Calculated properties

With r2SCAN, we obtain for hexagonal ZrBaAs2 in P63/mmc, hexagonal a wavenumber of the lowest-lying optical phonon at the Brillouin zone centre (negative if imaginary) of 58.56 cm⁻¹.
With HSE06, we obtain for rhombohedral CrZnF6 in R-3, rhombohedral (+2.4% uniaxial strain along [0001]) a mean atomic volume of 12.9 A^3/atom.
Calculations on tetragonal PdSrP in I41md, tetragonal (-1.5% uniaxial strain along [100], other dimensions held) with r2SCAN (remark: without LO-TO splitting) yield an ω_max(Γ) of 312 cm⁻¹.
Calculations on TlHfS2Cl in P21/m with PBEsol yield a Debye temperature derived from elastic moduli of 157.9 K.
Calculations on triclinic TaN2F4 in P-1, triclinic with vdW-DF2 (remark: doubtful: the cell's symmetry or starting geometry may have kept it from a lower structure) yield a mean atomic volume of 17.3 A^3/atom.
With LDA (VWN), we obtain for Ti2Nb3N5 in P-6m2 a calculated E_gap of 0.00 eV.
Calculations on rhombohedral Al3In5P4Sb4 in R3m, rhombohedral with PET-OMat-S (machine-learned potential) yield a wavenumber of the lowest-lying optical phonon at the Brillouin zone centre (negative if imaginary) of 21.73 cm⁻¹.
Calculations on tetragonal Al2CuMn in P4/mmm, tetragonal with LDA+SOC yield an electronic DOS in a window of about ±0.2 eV centered on the Fermi energy of 0.515 states/eV per atom, a largest local magnetic moment (spin contribution) of 2.042 Bohr magnetons and a magnitude of the largest atomic orbital magnetic moment of 0.020 Bohr magnetons.
Calculations on triclinic SnGe7Si4 in P1, triclinic (-0.8% biaxial strain in the (001) plane) with GFN1-xTB (tight binding) yield an E(ε) − E(0) of 1.470 meV/atom and a half-trace of the in-plane stress tensor (compression negative) of -1.233 GPa.
Calculations on rhombohedral Bi2Se3 in R-3m (-4.5% uniaxial strain along [0001]) with LDA yield an E(ε) − E(0) of 7.935 meV/atom and an applied uniaxial stress (σ > 0 for tension) of -2.062 GPa.
With vdW-DF-C09, we obtain for orthorhombic V3ZrC4 in Pmm2, orthorhombic (on the lattice of TiV3C4) an electronic DOS in a window of about ±0.2 eV centered on the Fermi energy of 0.489 states/eV per atom.
Calculations on tetragonal Al3VMn2 in P4/mmm, tetragonal with LDA (remark: doubtful: it includes the strain energy of another functional's geometry) yield an enthalpy of formation of -0.16 eV atom⁻¹.
Calculations on orthorhombic PtAgRuTi in Pmmm, orthorhombic with r2SCAN yield a theoretical density of 12.48 g/cm^3, an average nearest-neighbour interatomic distance of 2.709 angstrom, a unit-cell parameter a of 3.709 angstrom, a b lattice parameter of 3.950 angstrom, a c-axis length of 4.105 angstrom and an average nearest-neighbor distance at the 12-coordinate Ag site of 2.775 angstrom.
Calculations on monoclinic CuKH2 in C2/m, monoclinic (+3% uniaxial strain along [001], other dimensions held) with PBEsol yield an E(ε) − E(0) of 1.629 meV/atom and an applied uniaxial stress (σ > 0 for tension) of 1.106 GPa.
With r²SCAN+D3(BJ)-ATM, we obtain for trigonal HfLuSbO6 in P312, trigonal a mean atomic volume of 12.8 A^3/atom.
With LDA, we obtain for monoclinic Ni2Pt2Mn in C2/m, monoclinic a magnetic moment per atom of 0.74 μ_B/atom.
Calculations on CaTeF6 in C2/m with HSE06 yield a mean atomic volume of 20.3 A^3/atom.
Calculations on trigonal ordered MgS0.5Te0.5 in P3m1, trigonal with PBEsol yield a calculated E_gap of 1.37 eV.
Calculations on trigonal Sr2RaSe3 in P-3m1, trigonal with r²SCAN+D3(BJ)-ATM yield a low-frequency dielectric constant of 11.0.
With PBEsol, we obtain for trigonal Nb4Ta2C3 in P3m1, trigonal a wavenumber of the lowest-lying optical phonon at the Brillouin zone centre (negative if imaginary) of 57.19 cm⁻¹, a phonon-limited in-plane resistivity ρ_ab at room temperature of 28.98 μΩ-cm, a phonon resistivity ρ_ph parallel to c at room temperature of 26.21 μΩ-cm, an e-ph coupling constant of 0.289 and an electronic mean free path ℓ at room temperature of 11.22 nm.
Calculations on monoclinic Nb2PdS4Se2 in C2/m, monoclinic with vdW-DF-cx (remark: doubtful: it includes the strain energy of another functional's geometry) yield an enthalpy of formation of -1.02 eV atom⁻¹.
With PBEsol, we obtain for rhombohedral TlNaI2 in R3m, rhombohedral an effective mass of electrons of 0.28 m_e.
With Stillinger-Weber (force field), we obtain for monoclinic HgCd2Se3 in Cc, monoclinic a mean atomic volume of 27.8 A^3/atom.
With PBEsol, we obtain for orthorhombic Hf2SrBaO6 in Imm2, orthorhombic (remark: doubtful: two programs disagree under PBEsol) a wavenumber of the lowest-lying optical phonon at the Brillouin zone centre (negative if imaginary) of 11.66 cm⁻¹.